DFT results

Be2PN3 (Cc) (temperature: 300) was studied in r2SCAN meta-GGA, where its κ_L along the highest-κ direction at 300 K (r2SCAN, BTE) equals 160.73 W/(m·K), its κ_L (avg., isotopically pure, 300 K, r2SCAN-BTE) equals 137.21 W/(m·K), its four-phonon scattering fraction for heat-carrying modes at 300 K from the Boltzmann transport equation with r2SCAN equals 2.4 %, its phonon MFP at 50% of cumulative κ_L at 300 K from the Boltzmann transport equation with r2SCAN equals 168.6 nm, its a-axis lattice thermal conductivity at 300 K (r2SCAN, phonon BTE) equals 136.57 W/(m·K) and its phonon thermal conductivity along b at 300 K from r²SCAN Boltzmann transport calculations equals 119.97 W/(m·K).